{"compound": "SiO2(101) (α-cristobalite, 4.9 single silanols/nm²)", "system": "band of the O-H stretch of weakly hydrogen-bonded OH bonded to Si (the higher in wavenumber of 2 such; one mode per cell) at the reacting site before the step O-H* + Ir(MeCp)(chd) → O-Ir(chd)* + MeCpH (chd = 1,3-cyclohexadiene), 1.6 nm² cell", "method": "DFT-PBEsol", "mean length of the stretching bonds [Å]": 0.979}
{"compound": "ferroelectric orthorhombic HfO2", "system": "complex of an interstitial hydrogen atom and substitutional aluminum on the hafnium site (H_i–Al_Hf), charge -1, spin 1/2, about C1 symmetry, nucleus: O with 4 Hf at 2.10 to 2.27 Å, 2.27 Å from the atom with the most spin", "method": "PBEsol on HSE06 geometries", "remark": "this charge is never the stable one; the electron may be partly the host's own", "isotropic ¹⁷O hyperfine coupling a [MHz]": -8.42, "axial ¹⁷O hyperfine coupling b (A∥ = a + 2b) [MHz]": -6.12, "net spin on the atom (in its Voronoi cell) [electrons]": 0.085}
{"compound": "clean GaAs(110) slab", "system": "C atom (bonded to 2 F and C, and to As of the surface) of intact adsorbed hexafluorobutadiene, coverage 0.74 per nm²", "method": "HSE06 ΔSCF on r²SCAN+rVV10 geometries", "remark": "not checked against measurements", "core-level C 1s binding-energy shift (relative to C bonded to 2 F and C in gaseous C4F6) [eV]": -2.04}
{"compound": "bare Cu(111) surface", "system": "reaction CCTBA → CO* + C11H10Co2O5* (dissociative adsorption), 0.88 nm² cell", "method": "RPBE//r²SCAN+rVV10", "remark": "not checked against measurements", "reaction energy (from the separated reactants to the product) [eV]": 1.12}
{"compound": "SiH3Cl* → SiH3* + Cl* on Si-terminated IrSi(011) (b < a < c) with 19.1 Ir nm⁻² preadsorbed", "system": "1.57 nm² cell", "method": "harmonic transition-state theory on RPBE//rev-vdW-DF2", "remark": "the path may rise further; only an estimate, as no saddle converged; may be too fast, as any rise to the separated fragments isn't counted; a reactant or product has no intact minimum; further bonds break past the saddle", "log10 of the reaction probability per collision from the gas (300 °C)": -7.1}
{"compound": "amorphous InGaO_x (In/Ga = 1/1)", "system": "In atom (bonded to 5 O; 3.40 Å from the defect) at an O vacancy (charge +2; the missing O was bonded to 2 In and 1 Ga; nearest metals In at 2.3 Å, In at 2.4 Å, Ga at 3.3 Å, In at 3.4 Å and In at 3.6 Å)", "method": "DFT-r2SCAN", "remark": "such values missed their lab check, which had only other elements; a learned potential made the glass", "quadrupole coupling C_Q of ¹¹⁵In [MHz]": 91, "field-gradient asymmetry η": 0.52}
{"compound": "In2SeTe (GaSe structure) bilayer, AbbA BccB, layers ordered Te-In-In-Se then Se-In-In-Te going up", "system": "sites lettered from the bottom, anions in capitals", "method": "rev-vdW-DF2", "remark": "not checked against measurements; sensitive to the choice of valence shells", "interlayer spacing between the facing atomic planes [Å]": 2.920}
{"compound": "ordered Mg0.25Zn0.75Se", "space_group": "P-43m", "system": "substitutional molybdenum on the magnesium site (Mo_Mg), an ordered alloy", "method": "DD-RSH-CAM", "zero phonon line (hole capture at charge 0) [eV]": 1.90, "relaxation energy (hole capture at charge 0) [eV]": 0.48, "mean phonon energy (hole capture at charge 0) [meV]": 22, "lower bound on the Huang Rhys factor (hole capture at charge 0)": 21.9, "classical barrier to nonradiative capture (hole capture at charge 0) [eV]": 1.07, "emission peak if radiative (hole capture at charge 0) [eV]": 1.43}
{"compound": "hydroxylated β-Ga2O3(010) (5.8 terminal OH/nm², 5.8 bridging OH/nm²)", "system": "O atom (in C4H10AlO; bonded to C and Al, and to Ga of the surface; accepting an H bond from O) of the adsorbed product of the step O-H* + AlMe2(OiPr) → O-AlMe(OiPr)* + CH4, coverage 0.73 per nm²", "method": "PBEsol ΔSCF on r²SCAN+rVV10 geometries", "remark": "its lab check passed, but had no case like this; the product may have lower forms", "core-level O 1s binding energy (from the vacuum level of the adsorbate-free surface, calibrated to one measured line) [eV]": 536.62, "core-level O 1s binding-energy shift (relative to the substrate's own line) [eV]": 0.85}
{"compound": "cubic diamond (C)", "system": "tin–vacancy pair (V_C–Sn_C), net spin 2 μB at charge 0 and 1 μB at charge -1", "method": "DD-r²SCAN", "remark": "such values missed their lab check", "vertical emission energy if radiative (electron capture at charge 0) [eV]": 3.14, "vertical photoionization energy (electron release from charge -1) [eV]": 3.22, "vertical emission energy if radiative (hole capture at charge -1) [eV]": 2.36, "vertical photoionization energy (hole release from charge 0) [eV]": 2.45}
{"compound": "solid Ga(C9H15N2)2(Me) (C9H15N2 has SMILES CC(C)(C)NCc1ccc[n-]1)", "system": "molecular crystal, space group P21/c, 8 formula units per primitive cell, hypothetical packing copied from the Al analogue", "method": "r²SCAN-D4//rev-vdW-DF2", "remark": "the same calculation in rev-vdW-DF2 missed its lab check on differences between like compounds", "static sublimation energy (no vibrations) [kJ/mol]": 126.9, "sublimation enthalpy at 298 K (estimated as the static energy minus 2RT) [kJ/mol]": 122.0, "D4 dispersion part of the static sublimation energy [kJ/mol]": 82.2}
{"compound": "splitting of surface-bound AlH(CH3)2 into adsorbed Al(CH3)2 and one hydrogen adatom on the aluminum-terminated (110) face of Al3Ta precovered with 7.2 bromine atoms per square nanometer", "system": "1.4 nm² cell", "method": "RPBE//rev-vdW-DF2", "remark": "the layer has a lower arrangement that the search missed; the barrier may be too high, as the path starts above the reactants' lowest state; the saddle has no imaginary mode on a rigid slab; the surface itself rearranges; counts from the reactant's rearranged layer; the top may be too high, as its layer is in a higher form than the reactant's; may include a further rebuilding of the surface; any barrier to entering the layer is left out", "energy of the transition state relative to the gas-phase reactant [eV]": 1.18}
{"compound": "interstitial N near the interface of amorphous SiO2 on amorphous InGaZnO4", "system": "1.8 Å into the amorphous InGaZnO4 from interface 2, bonded to 1 Ga + 2 O at charge +3, bonded to 1 In + 1 O + 1 Si + 1 Zn at charge -1, Fermi level at the VBM of amorphous InGaZnO4, against N2 molecules", "method": "HISS", "remark": "one site in one model; not checked against measurements", "formation energy (charge +1) [eV]": 0.79, "formation energy (charge 0) [eV]": 3.16}
{"compound": "reaction CH3OH* → CH2OH* + H* on Ru(0001) precovered with 0.6 p-cymene per nm²", "system": "1.59 nm² cell, cymene: p-cymene", "method": "harmonic transition-state theory on rev-vdW-DF2", "remark": "this method missed its lab check on clean surfaces' barriers; any barrier to entering the layer is left out", "log10 of the reaction probability per collision from the gas (300 °C, if the layer doesn't block it)": -3.2}
{"compound": "non-crystalline In–Ga–Zn oxide with [In]:[Ga]:[Zn] = 3:1:2", "system": "O atom (of a hydroxyl; neighbours Ga at 1.92 Å (which has 4 O), In at 2.24 Å (5 O), In at 2.27 Å (6 O); H at 1.041 Å; 1.04 Å from the defect) at interstitial H (charge -1; as a hydroxyl; nearest metals Ga at 2.3 Å, Zn at 2.5 Å, In at 2.6 Å, In at 2.8 Å and Zn at 2.8 Å)", "method": "LAK on r²SCAN geometries", "remark": "such values missed their lab check; a learned potential made the glass; it may ionize in a larger cell; metals trap two of the electrons, and in HSE06 such forms are almost never as stable as charge +1", "quadrupole coupling C_Q of ¹⁷O [MHz]": -3.32, "field-gradient asymmetry η": 0.72}
{"compound": "Nb_6 on hydroxylated α-Al2O3(0001) (15.3 bridging OH nm⁻²)", "system": "lowest form found, unreacted with the surface", "method": "HSE06+D3(BJ)//r²SCAN+rVV10", "remark": "the same calculation in r2SCAN+rVV10 missed its lab check; may include a change of the surface itself; rests on an intact structure that is metastable against reacting with the surface", "binding energy per atom against isolated adatoms (positive if bound) [eV]": 2.59, "binding energy per atom against free atoms (positive if bound) [eV]": 4.15, "energy to split into adsorbed clusters of 4 and 2 atoms [eV]": 4.82}
{"compound": "amorphous GaZnO_x (Ga/Zn = 1/1)", "system": "O atom (bonded to 2 Ga and 1 Zn; 2.88 Å from the defect) at an O vacancy holding one H (charge +1; as H on metal; the missing O was bonded to 1 Ga and 3 Zn; nearest metals Ga at 1.9 Å, Zn at 2.1 Å, Zn at 2.7 Å, Ga at 2.8 Å and Zn at 3.1 Å)", "method": "LAK on r²SCAN geometries", "remark": "such values missed their lab check; a learned potential made the glass", "quadrupole coupling C_Q of ¹⁷O [MHz]": 5.40}
{"compound": "AlN", "space_group": "F-43m", "system": "in shear on (111) along [11-2], other stresses relaxed", "method": "DFT-r2SCAN", "distance between the Al-N neighbours that the load stretches most (at 17.5% shear strain) [Å]": 1.902, "distance between the Al-N neighbours that the load stretches most (at 21% shear strain) [Å]": 1.905, "distance between the Al-N neighbours that the load stretches most (at 24.5% shear strain) [Å]": 1.909, "distance between the Al-N neighbours that the load stretches most (at 28% shear strain) [Å]": 1.913, "distance between the Al-N neighbours that the load stretches most (at 31.5% shear strain) [Å]": 1.917, "distance between the Al-N neighbours that the load stretches most (at 35% shear strain) [Å]": 1.921}
{"compound": "HfC", "space_group": "Fm-3m", "system": "Ni migration by the vacancy mechanism, on C's site, paired with a vacancy of C", "method": "DFT-r2SCAN", "remark": "not checked against measurements", "solute-vacancy binding energy (positive if they attract) [eV]": 0.14}
{"compound": "amorphous InZnO_x (In/Zn = 5/1)", "system": "O atom (bonded to 3 In and 1 Zn; to 2 In and 1 Zn without the defect; 3.65 Å from the defect) at an O vacancy (charge +2; the missing O was bonded to 3 In; nearest metals In at 2.2 Å, In at 2.4 Å, In at 2.7 Å, Zn at 2.9 Å and In at 3.4 Å)", "method": "DFT-r2SCAN", "remark": "such values missed their lab check; a learned potential made the glass", "quadrupole coupling C_Q of ¹⁷O [MHz]": 3.54, "field-gradient asymmetry η": 0.66}
{"compound": "aqueous cleavage of the Si-C bond of SiH-CH2 at a corner of the cage Si4(CH2)6, whose other corners bear H (a cluster model of SiC) by water", "system": "3 further explicit waters, in pure water, an alternative to the lowest path found, direct path with no adduct", "method": "ωB97M-V/C-PCM//B3LYP-D4", "remark": "this method missed its lab check", "Gibbs energy barrier at 25 °C (largest rise from the reactants or any minimum reached first) [kJ/mol]": 234.5}
{"compound": "zinc blende CdTe", "space_group": "F-43m", "system": "tellurium on the cadmium site (Te_Cd), charge 0, atom: Te with 3 Cd at 2.76 Å, 2.8 Å from the defect", "method": "HSE06 ΔSCF on r²SCAN geometries", "remark": "such values missed their lab check, which had only other elements", "core-level Te 3d binding-energy shift (relative to the perfect crystal) [eV]": -0.62}
{"compound": "O_i close to the Ge(001)–Al2O3 boundary", "system": "1.5 Å into the Ge from interface 2, the lower (001) face of Ge against Al2O3, bonded to 2 Ge at charge 0, bonded to 1 Al + 2 Ge at charge -2", "method": "DFT-HSE06", "remark": "one site in one model; shallow levels aren't counted", "stable charge across the gap of Ge [e]": 0.00}
{"compound": "a-InGaZnO4 obtained at a quenching rate of 3 K ps⁻¹", "system": "hydroxyl's O at interstitial H (charge +1)", "method": "r²SCAN with half a core hole", "remark": "such values missed their lab check; a learned potential made the glass; some sites include a lasting rearrangement of the glass", "centroid of the O K-edge absorption (over 528 to 548 eV, with 1 eV broadening, calibrated to ZnO's measured peak, highest of 33 sites) [eV]": 540.78, "scatter (1σ) of the centroid of the O K-edge absorption (over 33 sites) [eV]": 0.29, "centroid of the O K-edge absorption (over 528 to 548 eV, with 1 eV broadening, calibrated to ZnO's measured peak, mean over the 3 sites where it's bonded to 2 In) [eV]": 539.93, "centroid of the O K-edge absorption (over 528 to 548 eV, with 1 eV broadening, calibrated to ZnO's measured peak, mean over the 5 sites where it's bonded to 2 In and 1 Zn) [eV]": 539.82, "centroid of the O K-edge absorption (over 528 to 548 eV, with 1 eV broadening, calibrated to ZnO's measured peak, mean over the 4 sites where it's bonded to 1 In and 1 Ga) [eV]": 540.34, "centroid of the O K-edge absorption (over 528 to 548 eV, with 1 eV broadening, calibrated to ZnO's measured peak, mean over the 3 sites where it's bonded to 1 In, 1 Ga and 1 Zn) [eV]": 540.01}
{"compound": "NbP", "space_group": "I41md", "system": "freestanding 0.67 nm thick membrane with (100) surface orientation, made, 4 atomic layers, with 2.6 N atoms/nm² adsorbed in an ordered layer on the top face, 300 K, current along [010]", "method": "DFT-r2SCAN", "remark": "not checked against measurements; magnetic here, unlike the bulk, perhaps spuriously; functionals differ widely on its moments", "ballistic conductance per width [G₀/nm]": 3.03, "ballistic conductance per cross-sectional area [×10¹⁵ S/m²]": 0.350, "ratio to the bulk's ballistic conductance per area": 5.81, "ratio to the bulk's conductivity (at the same constant relaxation time)": 2.54, "share of the ballistic conductance in the majority spin channel [%]": 40, "ratio to the clean film's ballistic conductance (along the same crystal direction)": 0.741}
{"compound": "aqueous [Pd(C2H3O2)(OH)(H2O)2] complex", "system": "square planar, singlet, ligand bound by 1 carboxyl O; ligand, in any protonation state: acetate", "method": "ωB97M-V/SMD//B3LYP-D4 with no outer waters", "Wiberg bond order from Pd to the ligand's carboxyl O": 0.37, "Wiberg bond order from Pd to hydroxide": 0.54, "lowest Wiberg bond order from Pd to water": 0.25, "highest Wiberg bond order from Pd to water": 0.26}
{"compound": "H-terminated Ge(100)-(2×1), one H per dimer atom, with 4.7 HCl per nm² adsorbed", "system": "removal of one surface atom as GeHCl2(g), 1.28 nm² cell", "method": "HSE06//r²SCAN+rVV10", "remark": "not checked against measurements; a rebuilt layer, which a real surface needn't reach; an upper bound", "removal energy (at the easiest site found, with any ligands taken from the surface) [eV]": 2.39}
{"compound": "non-crystalline In–Ga–Zn oxide with [In]:[Ga]:[Zn] = 2:1:3", "system": "In atom (bonded to 5 O and 1 H; to 6 O without the defect; 2.09 Å from the defect) at an O vacancy holding two H (charge +2; as one H on metal and a hydroxyl; the missing O was bonded to 4 In; nearest metals In at 2.2 Å, In at 2.2 Å, In at 2.5 Å, Zn at 3.0 Å and In at 3.1 Å)", "method": "HSE06 on r²SCAN geometries", "remark": "such values missed their lab check, which had only other elements; a learned potential made the glass; includes a lasting rearrangement of the glass", "quadrupole coupling C_Q of ¹¹⁵In [MHz]": -170}
{"compound": "gaseous CH2ClI", "system": "name: chloroiodomethane", "method": "G0W0@ωB97X-D3(BJ)//ωB97X-D3(BJ)", "remark": "not checked against measurements", "binding energy of occupied level 7 (counted from the highest, with levels of like energy grouped) [eV]": 20.6, "binding energy of occupied level 8 (counted from the highest, with levels of like energy grouped) [eV]": 23.1, "binding energy of occupied level 9 (counted from the highest, with levels of like energy grouped) [eV]": 27.0}
{"compound": "2H-MoSe2", "system": "interstitial gold atom (Au_i)", "method": "DFT-HSE06", "remark": "a lower state may be missing; a further charge may be stable; this method missed its lab check", "highest stable charge [e]": 1, "lowest stable charge [e]": -1}
{"compound": "bare (0001) β-Si3N4", "system": "surface N atom (bonded to 2 Si, and to C of the adsorbate; 0.2 Å below the adsorbate-free surface's top heavy atom) beside intact adsorbed HCOOH, coverage 0.67 per nm²", "method": "r²SCAN ΔSCF on r²SCAN+rVV10 geometries", "remark": "its lab check passed, but had no case like this; the surface is metastable, as it has a lower form; at best metastable, as a reacted form is lower", "core-level N 1s binding energy (from the vacuum level of the adsorbate-free surface, calibrated to one measured line) [eV]": 403.89, "core-level N 1s binding-energy shift (relative to the substrate's own line) [eV]": 1.26, "initial-state part of the N 1s shift (relative to the substrate's own line) [eV]": 1.23, "final-state (screening) part of the N 1s shift (relative to the substrate's own line) [eV]": 0.03}
{"compound": "adsorbate-free InP(110)", "system": "reaction As(CH3)3(g) → As(CH3)2* + CH3* (dissociative adsorption; As(CH3)2 goes to the P atom and CH3 to the In atom) at two bonded surface atoms (bare In and bare P), 1.47 nm² cell", "method": "rev-vdW-DF2//r²SCAN+rVV10", "remark": "r2SCAN+rVV10 missed its lab check on barriers; a higher saddle may lie on the way; a lower path may exist", "activation barrier (from the adsorbed state) [eV]": 2.39, "transition-state energy (relative to the separated reactants) [eV]": 1.39, "reverse barrier [eV]": 2.33}